First-principles data

## amorphous InGaO_x (In/Ga = 1/5), Ga atom (bonded to 4 O; 3.03 Å from the defect) at interstitial H (charge -1; as H on metal; nearest metals Ga at 1.6 Å, In at 2.3 Å, Ga at 3.0 Å, In at 3.1 Å and Ga at 3.2 Å)
r2SCAN meta-GGA results
remark: such values missed their lab check; a learned potential made the glass; usually not the lowest form at this charge
quadrupole coupling C_Q of ⁷¹Ga: -10.4 MHz
field-gradient asymmetry η: 0.68